Formula & Space group & System & Theory & Remark & Result \\
\hline
K2SI3Br3 & Fmm2 & +0.8% biaxial strain in the (001) plane & rMS-RPBEl & - & CBM effective mass 0.33 m₀ \\
triclinic La4Pd3Rh & P-1 & P1-type order, 25% pairs of dissimilar atoms & r2SCAN meta-GGA & - & crystal density 8.073 g/cm3; average nearest-neighbor distance ⟨dNN⟩ 2.958 Å; unit cell dimension a 7.457 Å; unit-cell edge length b 7.461 Å; c-axis lattice parameter 7.952 Å \\
tetragonal Ru2PtNiAl4 & P4mm & - & PBEsol+DMFT & - & maximum long-time d-shell magnetic moment in the paramagnetic phase 0.091 μ_B; maximum instantaneous local moment of a d shell 1.366 μ_B; m*/m_band 1.121 \\
trigonal RuNi2Al3 & P-3m1 & - & DFT-LDA & doubtful: it includes the strain energy of another functional's geometry & formation energy -0.67 eV per atom \\
tetragonal Nb3Co & P4/mmm & - & DFT-LDA & - & net spin moment 0.20 μB/atom \\
Hf4Co3Au & Pm & on the lattice of Hf4Pt3Au & r2SCAN meta-GGA & - & average DOS within approximately ±0.2 eV of the Fermi level 0.802 states/eV per atom \\
monoclinic C4H14I2CoN2O6 & P21/c & - & HISS & - & net spin moment 0.10 μB/atom \\
Al5GaN5As & P1 & +2.4% biaxial strain in the (001) plane, other dimensions held & PET-MAD-S 1.6 (machine-learned potential) & - & strain energy 17.31 meV atom⁻¹; mean in-plane stress σ∥ (positive = tensile) 9.060 GPa \\
rhombohedral In2Ga2BAs5 & R3m & (0001) biaxial strain, ε = -1.5% & DFT (PBEsol) & - & average DOS within approximately ±0.2 eV of the Fermi level 0.046 states/eV per atom; strain energy 4.550 meV atom⁻¹; mean in-plane stress σ∥ (positive = tensile) -2.115 GPa \\
hexagonal Sc3RuIr2In3 & P-62m & - & vdW-DF-cx & doubtful & average DOS within approximately ±0.2 eV of the Fermi level 0.820 states/eV per atom \\
monoclinic PbPdSe2O6 & C2/c & - & HSE06 hybrid DFT & - & crystal density 5.730 g/cm3; average nearest-neighbor distance ⟨dNN⟩ 1.823 Å; unit cell dimension a 8.190 Å; unit-cell edge length b 5.186 Å; c-axis lattice parameter 15.51 Å; lattice angle β of the conventional cell 92.87 degrees \\
In2AlN2As & P3m1 & -1% biaxial strain in the (0001) plane & DFT (PBEsol) & - & mean in-plane stress σ∥ (positive = tensile) -1.847 GPa \\